First-principles data

compound	symmetry	case	theory	remark	result
Ga2PbGeI2	-	two-dimensional crystal	DFT (PBE)	-	density of states N(E) averaged over approximately E_F ± 0.2 eV 0.533 states/eV per atom
VAl2Ge	P4/mmm	-	DFT (r2SCAN)	-	net spin moment 0.39 Bohr magnetons per atom
monoclinic NiCu7	No. 12	-1.2% (001) biaxial strain	DFT (r2SCAN)	-	density of states N(E) averaged over approximately E_F ± 0.2 eV 0.363 states/eV per atom
WMo2C3	P-6m2	at 3 GPa	DFT (r2SCAN)	-	mean atomic volume 10.3 Å3/atom
ZrTiSi2	Pmmm	at 16 GPa	r2SCAN+rVV10	-	density of states N(E) averaged over approximately E_F ± 0.2 eV 0.426 states/eV per atom; average Fermi velocity 5.838 10⁵ m/s
NbTaN2	P-3m1	-	rev-vdW-DF2	-	computed bandgap 0.00 eV
BaCaRu2O6	P4/mmm	-	MACE-MPA-0 (machine-learned potential)	-	mean atomic volume 12.8 Å3/atom
GeSiCSn	Pmm2	-	DFT (PBE)	-	mean atomic volume 18.6 Å3/atom
trigonal CaLa2Sc	No. 164	-	PET-OMAD-S (machine-learned potential)	-	incompressibility 25 GPa
monoclinic Mg4ZrTiO8	No. 12	-	WC	doubtful: it includes the strain energy of another functional's geometry	formation energy from the elements -3.13 eV/atom
monoclinic SnSi5C4Ge2	No. 8	-	DFT (LDA)	-	density of states N(E) averaged over approximately E_F ± 0.4 eV 0.097 states/eV per atom
tetragonal Fe2Co2PtNi	No. 99	+2.4% (001) biaxial strain	EAM (force field)	-	strain energy E_s 6.662 meV/atom; ⟨σ_∥⟩ (tension positive) 3.881 GPa